SiHCl3/PtSi(011) (b < a < c setting, Si-terminated) with 5.1 F/nm² preadsorbed, lateral cell area: 1.58 nm²; rev-vdW-DF2; longest Cl–Si bond in the adsorbed species 2.05 Å; Si–H bond length in the adsorbate 1.47 Å
SiHCl3 adsorbed on Ni/Si-terminated NiSi(111) precovered with 2.6 PF3 per nm², 1.16 nm² cell; rev-vdW-DF2; longest Cl–Si bond in the adsorbed species 2.06 Å; Si–H bond length in the adsorbate 1.48 Å
SiCl4 adsorbed on Si-terminated MnP-type RhSi(011) (axes b < a < c) precovered with 3.8 PF3 per nm², lateral cell area: 1.58 nm²; rev-vdW-DF2; longest Cl–Si bond in the adsorbed species 2.04 Å
SiHCl3 adsorbed on the silicon-terminated (112) face of tetragonal WSi2 already covered with 6.4 bromine atoms per square nanometer, lateral cell area: 1.24 nm²; rev-vdW-DF2 (remark: the surface itself rearranges; the layer has a lower arrangement that the search missed); longest Cl–Si bond in the adsorbed species 2.05 Å; Si–H bond length in the adsorbate 1.48 Å